| Compound | Space group | Method | Calculated minimum vertical gap between the valence and conduction bands [eV] | Calculated Eg^SOC [eV] |
|---|---|---|---|---|
| C8H8N4S | P-1 | DFT-HSE06 | 3.47 | 3.34 |